DFT results

PBEsol on HSE06 geometries run on wurtzite GaN (P63mc), Be on Ga's site next to In on Ga's site, charge 0, spin 1/2, about C1 symmetry finished: net spin magnetization summed over all Be sites = 0.00 electrons, net spin magnetization summed over all Ga sites = 0.00 electrons, net spin magnetization summed over all In sites = 0.00 electrons, net spin magnetization summed over all N sites = 0.99 electrons
DD-PBE0 on HSE06 geometries run on β-Ga2O3 (C2/m), Be on Ga's site next to Ca on Ga's site, charge -1, spin 1/2, on the Ga site with 4 O at a mean 1.84 Å and the Ga site with 6 O at a mean 2.00 Å, about C1 symmetry finished: net spin magnetization summed over all Be sites = -0.01 electrons, net spin magnetization summed over all Ca sites = 0.00 electrons, net spin magnetization summed over all Ga sites = -0.01 electrons, net spin magnetization summed over all O sites = 1.02 electrons
r²SCAN on HSE06 geometries run on c-elemental silicon, substitutional Be dopant, -1 charge state, S = 1/2, symmetry close to Cs (remark: probably depends on the cell's size) finished: net spin magnetization summed over all Be sites = 0.09 electrons, net spin magnetization summed over all Si sites = 0.91 electrons